[HSE12] Ge1 S3 Sc4, (100) slab, ~8 Å thick, outermost Sc replaced by In (remark: doubtful: this k-mesh is coarse for a metal): vacuum work function = 3.8 eV
[HLE16] ScAlO3 perovskite (space group Pnma), Sr replacing Sc, 1-in-8 replacement: net spin magnetization integrated over the cell = 0.999 Bohr magnetons, largest single-site spin moment (m_max) = 0.158 Bohr magnetons
[DFT (PBEsol)] manganese cobalt aluminum boride (Mn2CoAl2B2) (space group Cmmm), (100) surface, 4.3 Å thick: net spin moment = 0.7 Bohr magnetons per atom
[HSE06 hybrid DFT] intermetallic PtAg5, (10-10) slab, t_film ≈ 13 Å, surface ∥ parent {11-20}_hex: vacuum work function = 4.2 eV